{"formula": "(101)-oriented α-cristobalite SiO₂ with 4.9 × 10¹⁴ surface OCH₃ groups/cm²", "case": "Cl atom (in CH3AlCl; bonded to Al) of reacted AlMe2Cl (split into CH3AlCl (on O) and C2H6 (with CH3 from the slab, with no bond to the surface)), coverage = 0.61/nm2", "xc": "r2SCAN+rVV10", "remark": "other products may be lower", "bond length Cl-Al [Å]": 2.15, "height above the adsorbate-free surface's top heavy atom [Å]": 0.9}
{"formula": "Ru(0001) slab with an ordered (2×2) overlayer of O adatoms in threefold hcp positions (¼ monolayer)", "case": "Cl atom (bonded to Al, and to Ru of the surface; one of 2 alike) of intact adsorbed AlMeCl2, coverage = 0.99/nm2", "xc": "r2SCAN+rVV10", "bond length Cl-Al [Å]": 2.27, "bond length Cl-Ru (to the surface) [Å]": 2.65, "height above the adsorbate-free surface's top heavy atom [Å]": 1.4}
{"formula": "AlN(10-10) with 1 ML of OH on Al and 1 ML of H on N (1 ML = one per top-layer atom of that element)", "case": "Cl atom (bonded to Al; accepting an H bond from O) of intact adsorbed AlMe2Cl, coverage = 1.08/nm2", "xc": "r2SCAN+rVV10", "remark": "the surface is metastable, as it has a lower form", "bond length Cl-Al [Å]": 2.22, "hydrogen-bond length from H to its acceptor (accepted from O) [Å]": 2.30, "height above the adsorbate-free surface's top heavy atom [Å]": 1.4}
{"formula": "bare Co(0001)", "case": "Cl atom (bonded to Al, and to 2 Co of the surface) of intact adsorbed AlMe2Cl, coverage 1.19 per nm²", "xc": "r2SCAN+rVV10", "remark": "partly dissociated, with a bond stretched by over 18%; at best metastable, as a reacted form is lower", "bond length Cl-Al [Å]": 2.38, "shortest bond length Cl-Co (to the surface) [Å]": 2.46, "longest bond length Cl-Co (to the surface) [Å]": 2.63, "height above the adsorbate-free surface's top heavy atom [Å]": 2.3}